* LaZnGe2 (#63): HSE12s density of states within about 0.2 eV of the Fermi level 0.279 states/eV per atom